Simulation summary

Calculations on ordered NiSi₀.₁₂₅Ge₀.₈₇₅ (R3) with PBEsol+DMFT yield a maximum long-time d-shell magnetic moment in the paramagnetic phase of 0.040 μ_B, a largest instantaneous d-shell magnetic moment of 0.973 μ_B and a quasiparticle mass renormalisation of 1.177.